Calculated properties

Q: What does DFT-r2SCAN give for SrO (P63/mmc)?
A: The density ρ is 4.211 g cm⁻³, the mean nearest-neighbour (NN) spacing is 2.471 Å, the cell length a is 4.279 Å, the unit-cell edge length c is 5.153 Å and the average distance from the Sr site to its 5 nearest neighbors is 2.513 Å.
Experiment gives SrO (cubic, Fm-3m) a density of 5.05 g/cm³.

Q: What does DFT-PBEsol give for Zr3Li3Cu2 (P-62m)?
A: The density ρ is 4.845 g cm⁻³, the mean nearest-neighbour (NN) spacing is 2.733 Å, the cell length a is 7.593 Å, the unit-cell edge length c is 2.894 Å and the average distance from the Li site to its 10 nearest neighbors is 3.007 Å.

Task: estimate the DFT-r2SCAN result for ordered SnS0.5Se1.5 (C2).
Answer: density ρ 4.425 g cm⁻³, mean nearest-neighbour (NN) spacing 2.483 Å, cell length a 11.88 Å, lattice parameter b 6.108 Å, unit-cell edge length c 6.019 Å and β (conventional cell) 119.5 deg

Q: What does DFT-PBEsol give for TiAg (P-3m1) (4 + 4 superlattice)?
A: The density ρ is 7.734 g cm⁻³, the mean nearest-neighbour (NN) spacing is 2.822 Å, the cell length a is 2.886 Å, the unit-cell edge length c is 18.54 Å, the average bond length from Ti to its 12 closest atoms is 2.857 Å and the average bond length from Ag to its 12 closest atoms is 2.883 Å.

Q: What does DFT-r2SCAN give for Ga2BAs3 (P3m1)?
A: The density ρ is 5.266 g cm⁻³, the mean nearest-neighbour (NN) spacing is 2.262 Å, the cell length a is 3.809 Å, the unit-cell edge length c is 9.412 Å and the average distance from the B site to its 4 nearest neighbors is 2.236 Å.

Q: What does DFT-r2SCAN give for ZrNbSi2 (P21/m)?
A: The density ρ is 6.065 g cm⁻³, the mean nearest-neighbour (NN) spacing is 2.550 Å, the cell length a is 5.179 Å, the lattice parameter b is 3.763 Å, the unit-cell edge length c is 6.753 Å and the β (conventional cell) is 91.41 deg.

Task: estimate the DFT-r2SCAN result for Mg2CoZn2Ag (C2/m).
Answer: density ρ 6.129 g cm⁻³, mean nearest-neighbour (NN) spacing 2.628 Å, cell length a 8.642 Å, lattice parameter b 4.981 Å, unit-cell edge length c 5.330 Å and β (conventional cell) 125.2 deg

Q: What does DFT-r2SCAN give for PdPtGe2 (Pmn2_1)?
A: The density ρ is 11.39 g cm⁻³, the mean nearest-neighbour (NN) spacing is 2.486 Å, the cell length a is 3.655 Å, the lattice parameter b is 5.756 Å, the unit-cell edge length c is 6.191 Å and the average bond length from Pt to its 10 closest atoms is 2.743 Å.

Task: estimate the DFT-r2SCAN result for PdAl4Si (R-3m).
Answer: density ρ 3.839 g cm⁻³, mean nearest-neighbour (NN) spacing 2.516 Å, cell length a 4.225 Å, unit-cell edge length c 20.35 Å and average distance from the Pd site to its 8 nearest neighbors 2.527 Å

Task: estimate the DFT-PBEsol result for CaCu2P (I-4m2).
Answer: density ρ 4.651 g cm⁻³, mean nearest-neighbour (NN) spacing 2.410 Å, cell length a 4.049 Å, unit-cell edge length c 8.629 Å and average distance from the Cu site to its 2 nearest neighbors 2.227 Å

Q: What does DFT-r2SCAN give for TiZrGe (Pmm2)?
A: The density ρ is 6.389 g cm⁻³, the mean nearest-neighbour (NN) spacing is 2.727 Å, the cell length a is 3.818 Å, the lattice parameter b is 3.864 Å, the unit-cell edge length c is 7.460 Å and the Zr-site bond distance averaged over the first neighbor shell is 2.768 Å.

Task: estimate the DFT-r2SCAN result for La2OsPd (Amm2).
Answer: density ρ 9.852 g cm⁻³

Task: estimate the DFT-r2SCAN result for PdAlSn (F-43m).
Answer: density ρ 7.157 g cm⁻³, mean nearest-neighbour (NN) spacing 2.668 Å, average bond length from Al to its 4 closest atoms 2.668 Å and average bond length from Sn to its 4 closest atoms 2.668 Å

Q: What does DFT-PBEsol give for La3Zn2Ge (Cmmm)?
A: The density ρ is 6.812 g cm⁻³, the mean nearest-neighbour (NN) spacing is 3.147 Å, the cell length a is 5.207 Å, the lattice parameter b is 15.81 Å, the unit-cell edge length c is 3.672 Å and the average distance from the Ge site to its 8 nearest neighbors is 3.166 Å.

Task: estimate the r2SCAN+D3(BJ) result for VMo2S5Se (P3m1).
Answer: density ρ 4.924 g cm⁻³, mean nearest-neighbour (NN) spacing 2.399 Å, cell length a 3.194 Å, unit-cell edge length c 18.40 Å and average distance from the V site to its 6 nearest neighbors 2.358 Å

Task: estimate the DFT-r2SCAN result for ordered Cs0.5K0.5Se3At (R3).
Answer: density ρ 3.632 g cm⁻³, mean nearest-neighbour (NN) spacing 2.797 Å, cell length a 7.247 Å, unit-cell edge length c 32.14 Å and average distance from the Cs site to its 6 nearest neighbors 3.730 Å

Q: What does DFT-r2SCAN give for TaVNbRu (P4mm)?
A: The density ρ is 11.27 g cm⁻³, the mean nearest-neighbour (NN) spacing is 2.698 Å, the cell length a is 3.136 Å, the unit-cell edge length c is 6.379 Å and the average distance from the Nb site to its 14 nearest neighbors is 2.930 Å.

Q: What does DFT-HSE06 give for FrCdICl2 (P4/mmm)?
A: The density ρ is 5.140 g cm⁻³, the mean nearest-neighbour (NN) spacing is 2.976 Å, the cell length a is 5.406 Å, the unit-cell edge length c is 5.895 Å, the average bond length from Cl to its 2 closest atoms is 2.703 Å and the average bond length from I to its 2 closest atoms is 2.947 Å.

Task: estimate the DFT-r2SCAN result for Ba2MgAs2 (Cmc2_1).
Answer: density ρ 4.550 g cm⁻³, mean nearest-neighbour (NN) spacing 2.934 Å, cell length a 4.599 Å, lattice parameter b 17.39 Å, unit-cell edge length c 8.193 Å and As-site bond distance averaged over the first neighbor shell 3.143 Å

Q: What does DFT-r2SCAN give for chalcopyrite cadmium silicon arsenide (I-42d)?
A: The density ρ is 5.029 g cm⁻³, the mean nearest-neighbour (NN) spacing is 2.437 Å, the cell length a is 5.920 Å, the unit-cell edge length c is 10.94 Å and the average distance from the Cd site to its 4 nearest neighbors is 2.650 Å.
In the lab, CdSiAs2 (I-42d) shows a density of 5.12 g/cm³ (chalcopyrite, X-ray density, X-ray diffraction) and a = 5.885, c = 10.881 Å (chalcopyrite, 298 K).

Task: estimate the DFT-r2SCAN result for NiAgCu3Al2 (Cm).
Answer: density ρ 7.613 g cm⁻³, mean nearest-neighbour (NN) spacing 2.488 Å, cell length a 9.248 Å, lattice parameter b 3.007 Å, unit-cell edge length c 6.516 Å and β (conventional cell) 98.19 deg

Task: estimate the DFT-r2SCAN result for NbTa2W3 (P2/m).
Answer: density ρ 16.61 g cm⁻³, mean nearest-neighbour (NN) spacing 2.779 Å, cell length a 2.806 Å, lattice parameter b 4.533 Å, unit-cell edge length c 7.910 Å and β (conventional cell) 90.23 deg

Q: What does DFT-r2SCAN give for Pd3CuGa2 (P4/mmm)?
A: The density ρ is 10.31 g cm⁻³, the mean nearest-neighbour (NN) spacing is 2.611 Å, the cell length a is 3.141 Å, the unit-cell edge length c is 8.520 Å and the average distance from the Ga site to its 9 nearest neighbors is 2.648 Å.

Q: What does DFT-r2SCAN give for Ba2CN2Cl2 (C2/m)?
A: The density ρ is 3.679 g cm⁻³, the mean nearest-neighbour (NN) spacing is 2.225 Å, the cell length a is 10.02 Å, the lattice parameter b is 4.584 Å, the unit-cell edge length c is 7.637 Å and the β (conventional cell) is 97.20 deg.